DFT results

SnHfV2S8 [P2/m, No. 10] by r2SCAN+D3(BJ) → density of states within about 0.4 eV of the Fermi level 0.376 states/eV per atom, spin polarisation near the Fermi level 78.58 %, largest spin moment on one atom 1.236 μB
TiCoSi [P4/nmm, No. 129] by HSE12s → density of states within about 0.4 eV of the Fermi level 0.466 states/eV per atom, highest zone-centre vibration of the computed cell 445.0 cm⁻¹
Ir2AgAuSn8 [I4/mmm, No. 139], shear strain of +6.75% between the [001] and [100] directions by rMS-RPBEl → density of states within about 0.4 eV of the Fermi level 0.416 states/eV per atom
ZrWSn2S8 [C2/m, No. 12] by BEEF-vdW → density of states within about 0.4 eV of the Fermi level 0.382 states/eV per atom
Lu2Pt2Al [C2/m] by r2SCAN → density of states within about 0.4 eV of the Fermi level 0.582 states/eV per atom
Zr3Sc3Ru2Pd4 [I4/mmm, No. 139], +1.6% biaxial strain parallel to (110) by rVV10 → density of states within about 0.4 eV of the Fermi level 0.747 states/eV per atom, mean in-plane stress, positive in tension 3.304 GPa
ZrNb2 [Fmmm, No. 69] by vdW-DF3-opt2 → density of states within about 0.4 eV of the Fermi level 1.400 states/eV per atom
Co6SiGe [Fm-3m] by WC → density of states within about 0.4 eV of the Fermi level 1.606 states/eV per atom, spin polarisation near the Fermi level -57.38 %, largest spin moment on one atom 0.993 μB
CaLaRhPd [C2] by BEEF-vdW → density of states within about 0.4 eV of the Fermi level 0.417 states/eV per atom
Ta2TiAl9 [Fmmm, No. 69] by r2SCAN-L → density of states within about 0.4 eV of the Fermi level 0.264 states/eV per atom
LiLuAg [P-62m, No. 189] by WC → density of states within about 0.4 eV of the Fermi level 0.762 states/eV per atom
cubic perovskite SrFeO3 [Pm-3m] by PBEsol → density of states within about 0.4 eV of the Fermi level 0.240 states/eV per atom, spin polarisation near the Fermi level -33.42 %, largest spin moment on one atom 2.676 μB [experimental value: ordered moment 2.7 μB (cubic perovskite, for Fe, spiral order, near-stoichiometric oxygen)]
W3VSi2C6 [P3m1, No. 156] by mBEEF → density of states within about 0.4 eV of the Fermi level 0.476 states/eV per atom
In3Te2S2 [C2/m] by PBEsol → density of states within about 0.4 eV of the Fermi level 0.249 states/eV per atom, highest zone-centre vibration of the computed cell 221.0 cm⁻¹
Y3Zn2CdIn6 [C2/m, No. 12], uniaxial [010] strain of +2% by SOGGA11 → density of states within about 0.4 eV of the Fermi level 0.406 states/eV per atom, energy relative to the unstrained cell 1.634 meV/atom, uniaxial stress, positive in tension 1.519 GPa
Sn [Cmcm, No. 63] by optB88-vdW → density of states within about 0.4 eV of the Fermi level 0.101 states/eV per atom
LuOs2Si2 [I4/mmm, No. 139] by PBEsol → density of states within about 0.4 eV of the Fermi level 0.564 states/eV per atom, shear modulus (Hill average) 84.68 GPa, Young's modulus (Hill average) 221.6 GPa, elastic constant C11 298.8 GPa, elastic constant C12 121.1 GPa, elastic constant C13 150.9 GPa
TaNb2Ag6In3 [Cmmm, No. 65] by optB88-vdW → density of states within about 0.4 eV of the Fermi level 0.594 states/eV per atom
Ir4PdAuZn6 [I4/mmm, No. 139], uniaxial [001] strain of -1% by r2SCAN → density of states within about 0.4 eV of the Fermi level 0.424 states/eV per atom, energy relative to the unstrained cell 0.627 meV/atom, uniaxial stress, positive in tension -1.540 GPa
Sn7Ge6PbSi2 [Pm] by r2SCAN+rVV10 → density of states within about 0.4 eV of the Fermi level 0.080 states/eV per atom, energy of mixing from Sn7Ge6Si3 and Sn7Ge6Pb3 in the Pm structure 16.62 meV/atom
LaSnSiSb [Pmmm, No. 47] by LAK (remark: doubtful) → density of states within about 0.4 eV of the Fermi level 0.528 states/eV per atom
Y6Zn3AlGa2 [Immm, No. 71], uniaxial [001] strain of +3.6% by MS1 → density of states within about 0.4 eV of the Fermi level 0.603 states/eV per atom
BaNi2Sn2O7 [I4/mmm] by LDA (remark: not the ground state) → density of states within about 0.4 eV of the Fermi level 0.377 states/eV per atom, spin polarisation near the Fermi level -5.84 %, largest spin moment on one atom 1.123 μB
CaAl2PtPb [Fmm2, No. 42] by N12 → density of states within about 0.4 eV of the Fermi level 0.332 states/eV per atom